DFT results

According to r2SCAN+rVV10, a shorted PbTiO$_{3}$ FeCAP (P4mm phase, (001) orientation) with SrO-terminated SrRuO$_{3}$(001) on both sides (17 cation planes thick, ending in TiO2, cubic perovskite SrRuO3 strained to fit the film, abrupt single-domain model, with Nb in place of all the outermost cations at its top interface, polarized away from the top interface, at the interface that the polarization points away from) (remark: not checked against measurements) has an areal density of contacts from the film's Nb to the electrode's Sr of 26.6 per nm², a shortest length of contacts from the film's Nb to the electrode's Sr of 3.51 Å and a mean length of contacts from the film's Nb to the electrode's Sr of 3.51 Å.

According to r2SCAN+rVV10, an Al atom (bonded to 3 N, and to 3 Rh of the surface) of intact adsorbed Al(NMe2)3 on bare Rh(111) (coverage 1.01 per nm²) has a bond length Al-N of 1.90 Å, a bond length Al-Rh (to the surface) of 2.50 Å and a height above the adsorbate-free surface's top heavy atom of 2.1 Å.

At the RPBE level, diffusion of the pair of substitutional Mo and a vacancy on Al sites in bulk L12 Al3Sc (remark: not checked against measurements) shows a migration barrier of 1.91 eV.

At the DFT-HSE06 level, Ga on Si's site next to a vacancy of C in 4H-SiC (space group P63mc) (4H polytype, charge 0, spin 1/2, on the hexagonal site of Si and the quasi-cubic site of C, about Cs symmetry, nucleus: C with 4 Si at 1.87 to 1.89 Å, 4.88 Å from the atom with the most spin, mean of 2 alike) shows an isotropic ¹³C hyperfine coupling a of 24.6 MHz, an axial ¹³C hyperfine coupling b (A∥ = a + 2b) of 2.89 MHz, a net spin on the atom (in its Voronoi cell) of 0.033 electrons, a net s spin on the atom (in its PAW sphere) of 0.004 electrons and a net p spin on the atom (in its PAW sphere) of 0.014 electrons.

At the PBEsol on r2SCAN geometries level, In-for-W substitution in amorphous W$_{2}$C (mean over sites) (remark: not checked against measurements; a learned potential made the glass; only 1 site gave a value; sites were chosen for an easy hop of the host's atom) shows a binding energy to a neighbouring W vacancy (positive if they attract) of -0.38 eV, a barrier to hop into a neighbouring W vacancy of 0.61 eV and an activation energy of the vacancy hop relative to W's own (barrier difference less binding) of 0.03 eV.

According to DFT-r2SCAN, an O atom (bonded to 2 In and 2 Ga; 2.52 Å from the defect) at an O vacancy (charge +2; the missing O was bonded to 2 In and 1 Ga; nearest metals Ga at 2.1 Å, In at 2.4 Å, In at 2.4 Å, In at 3.5 Å and Ga at 3.7 Å) in amorphous 3:2:1 indium-gallium-zinc oxide (remark: such values missed their lab check; a learned potential made the glass; the sign means little, as η is near 1) has a quadrupole coupling C_Q of ¹⁷O of 2.27 MHz and a field-gradient asymmetry η of 0.90.

At the PBEsol on rescaled r2SCAN geometries level, the V_Al–N complex in tantalum aluminum carbide (Ta$_{2}$AlC) (space group No. 194) (N next to 3 Al and 2 Ta, including the vacancy's formation, N taken from N2 gas, removed Al referred to the pure element) (remark: not checked against measurements; a site further from the vacancy may bind it more) shows a solution energy (without zero-point energy) of 1.54 eV and a solution energy (with zero-point energy from r2SCAN) of 1.57 eV.

At the HSE06 on r2SCAN geometries level, an O atom (bonded to 1 In and 3 Zn; 2.45 Å from the defect) at an O vacancy with one H 3.7 Å away (charge +1; as H on metal; the missing O was bonded to 3 In and 2 Zn; the metals nearest to the vacant site are Zn at 2.2 Å, In at 2.2 Å, In at 2.3 Å, In at 2.5 Å and Zn at 2.5 Å) in amorphous 2:1:3 indium-gallium-zinc oxide (remark: such values missed their lab check; a learned potential made the glass) shows a quadrupole coupling C_Q of ¹⁷O of -2.07 MHz.

At the DFT-r2SCAN level, magnesium diffusion by exchange with a vacancy in AuAl$_{2}$ (purple gold) (space group No. 225) (on Al's site, paired with a vacancy of Al) (remark: this method missed its lab check) shows an activation energy of diffusion at a fixed vacancy concentration of 1.06 eV.

According to DFT-r2SCAN, the Ag$_\text{Zn}$–V$_\text{Zn}$ complex in ZnO (zinc(II) oxide) (charge -1, atom: O with 3 Zn at 1.88 to 1.89 Å, 2.2 Å from the defect) has a Bader charge of O (ground state) of -1.24 e and a change in the Bader charge of O (from the perfect crystal) of 0.03 e.

At the PBEsol on r2SCAN geometries level, antimony interstitial migration in NbSi$_{2}$ (niobium disilicide) (space group No. 180) (remark: not checked against measurements) shows a migration barrier (along [001]) of 2.37 eV, a migration barrier (in all three dimensions) of 2.83 eV and a solution energy at the highest saddle (against bulk Sb) of 6.82 eV.

According to DFT-r2SCAN, the recoil ejection of TiH from the surface of H-modified TiN(100) (5.6 H nm⁻² added to the bare surface) (kick along the outward normal to the group TiH as a whole with ligands that it shared with its neighbours, which has 4 Ti-N and 3 H-Ti bonds to the surface and whose Ti lies 2.37 Å below the highest atom, 0.71 nm² cell at 0 K) has a mean Bader charge of the Ti bonded to it (before the kick) of 1.73 e.

According to DFT-r2SCAN, an In atom (bonded to 5 O; 2.20 Å from the defect) at an O vacancy (charge +2; the missing O was bonded to 1 In and 2 Zn; nearest metals Zn at 2.0 Å, In at 2.2 Å, Zn at 2.4 Å, Ga at 2.7 Å and Ga at 2.7 Å) in InGaZnO$_{4}$ in the amorphous phase (remark: such values missed their lab check, which had only other elements; a learned potential made the glass; the sign means little, as η is near 1) has a quadrupole coupling C_Q of ¹¹⁵In of 259 MHz and a field-gradient asymmetry η of 0.99.

According to DFT-HSE06, the Bi$_\text{Y}$ defect in C-type yttrium(III) oxide (charge +1, spin 1/2, on the Y site with 6 O at a mean 2.28 Å, about S6 symmetry, nucleus: O with 1 Bi at 2.26 Å and 3 Y at 2.29 to 2.37 Å, 2.26 Å from the atom with the most spin, mean of 6 alike) (remark: this charge is never the stable one) has a net p spin on the atom (in its PAW sphere) of 0.104 electrons.

According to r2SCAN with HSE06 band edges, Br on O's site in monoclinic HfO2 (space group P21/c) (on the 4e site with 3 Hf + 1 O neighbours at a mean 2.19 Å) (remark: an unsure finite-size correction; the host's gap may be too narrow; this method missed its lab check) has a transition level above valence band (+3/+1) of 0.86 eV and a transition level below conduction band (+3/+1) of 4.83 eV.

At the DFT-HSE06 level, the Si$_\text{B}$–H$_\text{i}$ complex in BN (boron nitride) (space group No. 216) (charge +1, spin 1/2, about C3v symmetry, nucleus: Si with 1 H at 1.63 Å and 4 N at 1.70 Å, part of the defect, 1.63 Å from the atom with the most spin) (remark: this charge is never the stable one; the isotropic part lacks core polarization) shows a principal ²⁹Si hyperfine value (smallest in size) of 3.30 MHz, a principal ²⁹Si hyperfine value (middle in size) of 28.0 MHz and a principal ²⁹Si hyperfine value (largest in size) of 28.0 MHz.

According to DFT-r2SCAN, a single Br atom inserted into amorphous W$_{2}$N (mean over cells) (remark: not checked against measurements; the glass itself settled at a site, which makes this unsure; a most stable site has a host atom moved to another place, and a lower one may have been missed; a site's energy may be too low, if the glass itself settled; a learned potential made the glass) has a zero-point correction to the solution energy at the most stable site (from Br2 gas) of 0.02 eV.

At the DFT (LDA) level, La-substituted wurtzite Zn$_{0.67}$Mg$_{0.33}$O (cation-site fraction 4.17%) with compensating cation vacancies (cation-site fraction 2.08%) (stress-free, one quasi-random Zn29Mg16La2O48 cell) (remark: the same calculation in r2SCAN+rVV10 missed its lab check) shows an optical permittivity perpendicular to c of 3.99 and an optical permittivity along c of 4.08.

According to HSE06 on r2SCAN geometries, an O atom (bonded to 1 In, 1 Ga and 2 Zn; 3.62 Å from the defect) at an O vacancy holding two H (charge +2; as one H on metal and a hydroxyl; the missing O was bonded to 1 Ga and 3 Zn; nearest metals Zn at 1.8 Å, Zn at 1.9 Å, Ga at 2.2 Å, Zn at 2.9 Å and Ga at 3.3 Å) in amorphous 1:3:2 indium-gallium-zinc oxide (remark: such values missed their lab check; a learned potential made the glass) has a quadrupole coupling C_Q of ¹⁷O of -1.56 MHz.

According to r2SCAN with half a core hole, the O atom (of those within 4 Å) whose 1s level changes most at an O vacancy (charge 0) in a-Ga-Zn-O (cation ratio Ga:Zn = 1:1) (remark: such values missed their lab check; a learned potential made the glass; some sites include a lasting rearrangement of the glass) has an onset of the O K-edge absorption (where the cross-section reaches 0.25 Mb, with 1 eV broadening, calibrated to ZnO's measured peak, mean over 32 sites) of 532.16 eV, an onset of the O K-edge absorption (where the cross-section reaches 0.25 Mb, with 1 eV broadening, calibrated to ZnO's measured peak, lowest of 32 sites) of 531.06 eV, an onset of the O K-edge absorption (where the cross-section reaches 0.25 Mb, with 1 eV broadening, calibrated to ZnO's measured peak, highest of 32 sites) of 532.85 eV, a scatter (1σ) of the onset of the O K-edge absorption (over 32 sites) of 0.43 eV, an onset of the O K-edge absorption (where the cross-section reaches 0.25 Mb, with 1 eV broadening, calibrated to ZnO's measured peak, mean over the 10 sites where it's bonded to 2 Ga and 1 Zn) of 532.20 eV and an onset of the O K-edge absorption (where the cross-section reaches 0.25 Mb, with 1 eV broadening, calibrated to ZnO's measured peak, mean over the 6 sites where it's bonded to 2 Ga and 2 Zn) of 532.41 eV.

According to r2SCAN+rVV10, an O atom (in OH; bonded to H, and to 4 Cu of the surface) of the adsorbed product of the step H2O → OH* + H* (H2O dissociates at a bond to H) on pristine Cu(100) (coverage 0.99 per nm²) (remark: the product may have lower forms) has a bond length O-H of 0.97 Å, a shortest bond length O-Cu (to the surface) of 2.13 Å, a longest bond length O-Cu (to the surface) of 2.14 Å and a height above the adsorbate-free surface's top heavy atom of 1.1 Å.

At the rev-vdW-DF2 level, a bilayer of α-In2Se3-type In2Te3 (fourfold side down) in AbBcA BaAcB stacking (sites lettered from the bottom, anions in capitals) (remark: not checked against measurements; rough, as the gap is nearly or fully closed; a layer's own planes slip at some shifts, so it may keep its form only by symmetry; sensitive to the choice of valence shells) shows an interlayer spacing between the facing atomic planes of 3.151 Å.

At the LDA on PBEsol geometries level, O atoms dispersed at random in the lattice interstices of CoSi (cobalt monosilicide) (space group No. 198) (3.1 per 100 lattice sites, begun with parallel moments) shows a mean size of an atom's magnetic moment of 0.00 μB and a largest size of an atom's magnetic moment of 0.10 μB.

According to rev-vdW-DF2//r2SCAN+rVV10, the etch step (*N)(*O)2Si(NH2) + HCl(g) → (*O)2SiCl(NH2) + *NH (HCl breaking the Si-N back bond) on Si$_{2}$N$_{2}$O (amorphous, surface groups per nm²: 1.7 NH$_{2}$, 3.4 OH, 3.4 NH) (at the Si that starts bonded to O at 1.63, O at 1.64, N at 1.71 and N at 1.72 Å, whose 1.72 Å bond breaks, 1.18 nm² cell) (remark: not checked against measurements; a proton is already shared or passed in the adsorbed state; one patch of a glass that a learned potential made; one site of one small amorphous model; the surface is metastable, as it has a lower form) has an adsorption energy before reaction (negative if bound) of -0.79 eV.

At the r2SCAN+rVV10 level, a surface Sn atom (bonded to 5 O, and to O of the adsorbate; 1.5 Å below the adsorbate-free surface's top heavy atom; one of 2 alike) beside reacted acetic acid (split into C2H3O2 (on Sn) and H (on O)) on clean rutile SnO$_{2}$(110) (coverage 0.78 per nm²) (remark: other products may be lower) shows a shortest bond length Sn-O of 2.05 Å, a longest bond length Sn-O of 2.08 Å and a bond length Sn-O (to the adsorbate) of 2.12 Å.

According to DFT-r2SCAN, an O atom (bonded to 1 In, 1 Ga and 2 Zn; 2.53 Å from the defect) at interstitial H (charge -1; as H on metal; nearest metals In at 1.8 Å, Zn at 1.9 Å, Ga at 2.7 Å, Zn at 2.8 Å and In at 3.6 Å) in amorphous 2:1:2 indium-gallium-zinc oxide (remark: not checked against measurements; a learned potential made the glass; usually not the lowest form at this charge; includes a lasting rearrangement of the glass; without the cell's charged background, about 0.2 eV higher per unit of positive charge; with the core hole its sign may differ) has an initial-state O 1s binding-energy shift (relative to its element's mean in the defect-free film) of 0.38 eV and an initial-state O 1s binding-energy shift (relative to the same atom without the defect) of 0.00 eV.

According to rev-vdW-DF2, SiHCl3 adsorbed on Si-terminated NiSi2(111) precovered with 15.6 Si per nm² (1.15 nm² cell) has a net Bader charge on the adsorbate of -0.05 e, a work function change on adsorption of -0.36 eV and a highest harmonic wavenumber of the adsorbate of 2234 cm-1.

According to HSE06 on r2SCAN geometries, In$_{2}$O$_{3}$:Se (Ia-3, [Se] = 9.5×10²⁰ cm⁻³, 2.08% of O sites) (periodic array of neutral dopants, at the undoped r2SCAN lattice, no spin-orbit coupling) (remark: this method missed its lab check; other states lie between the host-like edges) has a computed change in the band gap on doping (between the host-like band edges) of 0.075 eV.

At the ωB97M-V/C-PCM//B3LYP-D4 level, water attack facilitated by H3PO4(aq) on the SiN_x model cluster SiF3-NHSi(OH)3 with rupture of the Si–N bond (extra explicit waters: 3, etchant: 1 M, mechanism: associative) (remark: this method missed its lab check; the change with temperature is unreliable; ωB97M-V's Si-N barriers are far below those from measured etch rates) shows a log10 of the Eyring rate per bond in s⁻¹ (80 °C, 1 mol/L of etchant) of 4.4 and a log10 of the Eyring rate per bond in s⁻¹ (160 °C, 1 mol/L of etchant) of 4.9.

At the harmonic transition-state theory on optB88-vdW//rev-vdW-DF2 level, the reaction Ru(tmm)(CO)3* → Ru(CH2C(CH)CH2)(CO)3* + H* on Al-terminated RuAl(100) precovered with 5.0 C2H5 per nm² (1.61 nm² cell, tmm: trimethylenemethane) (remark: the same calculation in rev-vdW-DF2 missed its lab check on clean surfaces' barriers; may be too fast, as any rise to the separated fragments isn't counted) shows a log10 of the forward rate constant in s⁻¹ (200 °C) of -12.6, a log10 of the forward rate constant in s⁻¹ (300 °C) of -8.4, a log10 of the forward rate constant in s⁻¹ (400 °C) of -5.4 and a log10 of the reaction probability per collision from the gas (300 °C, if the layer doesn't block it) of -21.2.

According to DFT-PBEsol, the band of the twist of SiH2 bonded to C and Ge (mixed with the rock of CH3 bonded to Si; one mode per cell) at the reacting site after the step SiH3CH3(g) → SiH2CH3* + H* (at the two atoms of one dimer (bare Ge and bare Ge)) on Ge(001)-2×1 surface without adsorbates (2.6 nm² cell) (remark: not checked against measurements; the product may have lower forms; rough, from few k-points) has an infrared intensity (per cell, summed over both in-plane directions) of 24 km/mol.

According to PBEsol on rescaled r2SCAN geometries, the V_Si–O complex in MoSi$_{2}$ (molybdenum disilicide) (space group No. 139) (remark: not checked against measurements) has a log10 of the vacancies per host atom needed to trap half of the O (100 °C) of -27.9, a log10 of the vacancies per host atom needed to trap half of the O (400 °C) of -15.8 and a log10 of the vacancies per host atom needed to trap half of the O (800 °C) of -10.2.